DFT results

| Crystal | Symmetry | System | Method | Remark | Conduction band minimum below the vacuum level [eV] |
|---|---|---|---|---|---|
| Rb5Au3O2 | #55 | (100) slab, film thickness 11.0 Å | PBEsol | - | 2.0 |
| Pb3Sn2S2Te3 | #8 | (010) slab, film thickness 4.4 Å | HSE06 | - | 3.2 |
| NbVO5 | #11 | (010) slab, film thickness 7.4 Å | N12 | - | 5.0 |
| AgAt | #216 | (110) slab, film thickness 11.7 Å | WC | doubtful: the cells may differ in a second way, such as a distortion that only some of them made, so their differences needn't come from the stated change | 4.6 |
| Pb2HgO2Cl2 | #12 | (110) slab, film thickness 7.3 Å | SCAN+rVV10 | - | 3.8 |
| Al3As2Sb | #186 | (10-10) slab, film thickness 3.6 Å | HLE16 | - | 4.1 |
| ZnSnSbBi | - | (11-20) film, roughly 9 angstroms thick, using the ordered phase's crystallographic axes, outermost bismuth atoms replaced by arsenic | BEEF-vdW | - | 4.6 |
| Zn3S2Se | #36 | (110) slab, film thickness 11.3 Å | PBEsol | - | 3.7 |
| SrYAgSTe2 | #63 | (010) slab, film thickness 7.1 Å | HISS | - | 2.4 |
| Cs2CaF4 | #139 | (001) slab, film thickness 14.7 Å | HSEsol | - | 0.5 |
| PbSnTe2 | - | (11-20) film, roughly 9 Å in thickness, a {110} face of the cubic parent, outermost tellurium substituted with selenium | N12 | - | 3.5 |
| MgBeSe2 | #156 | (11-20) slab, film thickness 11.6 Å | r2SCAN | - | 2.4 |
| KScTi2O6 | #15 | (001) slab, film thickness 11.7 Å | r2SCAN | - | 2.3 |
| InP | - | (100) film, thickness ~14 Å, Sb replacing the outermost P atoms | PBEsol | - | 4.0 |
| Sc2Te3 | P21/m | (010) surface, 8.1 Å film | HSE06 | - | 4.2 |
| Mg2CdZn2Se5 | #44 | (100) slab, film thickness 6.2 Å | HISS | - | 3.3 |